Computed values

r2SCAN predicts that the Mössbauer signal from 99Ru nuclei in K$_{3}$Tl$_{3}$RuO$_{8}$ (space group C2/m) has a δ(Ru) relative to metallic Ru of -0.08 mm/s, a nuclear quadrupole coupling constant of ruthenium of 0.48 mm/s, a principal component of the electric field gradient at the ruthenium site of 6.24 ×10²¹ V/m² and a quadrupole asymmetry parameter for ruthenium of 0.77.
r2SCAN gives the Mössbauer signal from 99Ru nuclei in V$_{3}$Ru (space group Cmcm) a δ(Ru) relative to metallic Ru of 0.24 mm/s, a nuclear quadrupole coupling constant of ruthenium of -0.21 mm/s, a principal component of the electric field gradient at the ruthenium site of -2.70 ×10²¹ V/m² and a quadrupole asymmetry parameter for ruthenium of 0.18.
r2SCAN gives the Mössbauer signal from 99Ru nuclei in Ta$_{3}$FeRu$_{2}$ (space group Cmmm) a δ(Ru) relative to metallic Ru of 0.08 mm/s, a nuclear quadrupole coupling constant of ruthenium of 0.15 mm/s, a principal component of the electric field gradient at the ruthenium site of 1.90 ×10²¹ V/m² and a quadrupole asymmetry parameter for ruthenium of 0.45.
r2SCAN gives the Mössbauer signal from 99Ru nuclei in BaRuRhGe$_{2}$ (space group I-4m2) a δ(Ru) relative to metallic Ru of -0.50 mm/s, a nuclear quadrupole coupling constant of ruthenium of 0.21 mm/s, a principal component of the electric field gradient at the ruthenium site of 2.73 ×10²¹ V/m² and a quadrupole asymmetry parameter for ruthenium of 0.00.
r2SCAN predicts that the Mössbauer signal from 99Ru nuclei in RuCuZn$_{6}$ (space group Cmmm) has a δ(Ru) relative to metallic Ru of -0.60 mm/s, a nuclear quadrupole coupling constant of ruthenium of -0.25 mm/s, a principal component of the electric field gradient at the ruthenium site of -3.25 ×10²¹ V/m² and a quadrupole asymmetry parameter for ruthenium of 0.17.
r2SCAN gives the 99Ru Mössbauer spectrum of Y6RuRh5 (space group Cmmm) a δ(Ru) relative to metallic Ru of -0.20 mm/s and a nuclear quadrupole coupling constant of ruthenium of 0.03 mm/s.
r2SCAN gives the Mössbauer signal from 99Ru nuclei in RuCuZnGa (space group F-43m) a δ(Ru) relative to metallic Ru of -0.53 mm/s and a nuclear quadrupole coupling constant of ruthenium of 0.00 mm/s.
r2SCAN gives the Mössbauer signal from 99Ru nuclei in HfTiRuRh (space group P4mm) a δ(Ru) relative to metallic Ru of -0.05 mm/s, a nuclear quadrupole coupling constant of ruthenium of 0.00 mm/s, a principal component of the electric field gradient at the ruthenium site of 0.045 ×10²¹ V/m² and a quadrupole asymmetry parameter for ruthenium of 0.00.